r2SCAN+SOC gives the As(Sn) defect in calcium orthostannate (Ca2SnO4) in Pbam, No. 55 (1 in 4) (remark: doubtful: it includes the strain energy of another functional's geometry) a substitution energy E_sub of 3.13 eV.
SevenNet-0+D3(BJ) (machine-learned potential) predicts that the neutral V(F) defect in Cu2Sr2SSeF2 in P4mm, No. 99 (32-atom cell, from the pure elements) has a formation energy of 5.32 eV.
r²SCAN predicts that the (0 1 0) face of molybdenum diarsenide (MoAs2) in C2/m, No. 12 (8.2 Å film) has a surface formation energy of 1.48 J m-2.
HSE gives the (0 1 0) face of LaSrO4 in Cm, No. 8 (6.1 Å film) a calculated electronic band gap of 0.00 eV.